First-principles data

lithium strontium germanide (Li2Sr3Ge3) (space group Cmcm) by r2SCAN+rVV10 => magnetic moment per atom 0.00 μB/atom
HoCd (space group Pm-3m) by r2SCAN => electrical resistivity due to phonon scattering at 300 K in the direction of highest conductivity, calculated with r²SCAN 29.22 μΩ-cm
potassium tin selenide (KSn2Se4) (space group Cm) by r2SCAN+rVV10 => largest principal effective mass of holes 6.03 m₀, separation ΔE between the top valence band and the next lower band at the hole band edge 0.48 eV, minimum energy separation to the next conduction band for states near the CBM 0.52 eV, smallest separation ΔE_min to the next band for near-edge hole states 0.25 eV, splitting between the spin-up and spin-down conduction band minima 0.00 eV, splitting between the spin-up and spin-down valence band maxima 0.00 eV
Zr2Ag2Al (space group I4/mmm) by r2SCAN, for the best-conducting or the mean polarisation (remark: above a zero of ε1 at 1.00 eV that is too damped to count) => lowest plasmon energy ħω_p (highest-conductivity or averaged polarization) 12.87 eV
Na2Al2Sb2O7 (space group P-3m1) by HSE06 => calculated band gap 4.17 eV
BeBr4Hg2I2 (space group C222) by rev-vdW-DF2 => magnetic moment per atom 0.00 μB/atom
ClF3I2Rb2 (space group Pm) by r2SCAN+rVV10 => average volume per atom 29.3 Å3/atom
Ba3Ga3Si2AsO14 (space group P321) by r2SCAN => static k value 10.6
barium niobium copper arsenide (Ba3NbCuAs4) (space group P2_1/m) by HSE06 => average volume per atom 30.8 Å3/atom
NaInSe2 (space group R-3m) by r2SCAN+rVV10 => dn_avg/dP 1.75 10⁻³ per GPa, maximum stress-optic constant C 12.07 per TPa, maximum M2 (longitudinal acoustic mode) 12.56 10⁻¹⁵ s³/kg, largest Brillouin scattering figure of merit n⁷p²/ρv 180 10⁻⁹ m² s/kg
MoPoTe (space group Pnma) by r2SCAN => electronic contribution to the dielectric constant 15.55, min ω_opt(Γ) 14 cm⁻¹, maximum zone-center phonon frequency with LO-TO splitting 278 cm⁻¹
Li2MgS4Si (space group I-42m) by r2SCAN => formation energy per atom -1.33 eV/atom
Rb2Cd3InAs4 (space group Cm) by r2SCAN+rVV10 => free-carrier plasma frequency along the direction where it is highest 2.25 eV, ħω_p,max − ħω_p,min 1.18 eV
palladium germanide (PdGe) (space group Pm-3m), wavelength: 800, thickness: 10 by PBEsol, from the optical spectrum => intraband plasma frequency 7.85 eV
calcium gallium titanium oxide (Ca3Ga2TiO8) (space group Pc) by r2SCAN => formation energy per atom -2.92 eV/atom
IrZn2 (space group Cmcm), element: Zn by PBEsol, harmonic => 1D u_rms (Zn, 298 K, PBEsol) 0.078 Å